Within PBE, orthorhombic Ti3MoN2 (space group Imm2) is found to have a maximum first-shell Mo–neighbour separation r_max of 2.091 angstrom.
monoclinic Co2WMoO8 (space group P2) (under uniaxial strain of -1.2% in the [100] direction) was studied in PBE, where its maximum first-shell Mo–neighbour separation r_max equals 2.161 angstrom and its average Poisson strain equals 0.380 %.
Within PBE, monoclinic HfMo3N4 (space group C2/m) (under uniaxial strain of +3.6% in the [100] direction) is found to have a maximum first-shell Mo–neighbour separation r_max of 2.281 angstrom and an average Poisson strain of -0.908 %.
Within PBE+D3(BJ), monoclinic MoSeTe (space group P2_1/m) (+0.8% biaxial strain parallel to (001)) is found to have a maximum first-shell Mo–neighbour separation r_max of 2.833 angstrom and an ε⊥ (normal to the (001) plane) of -1.206 %.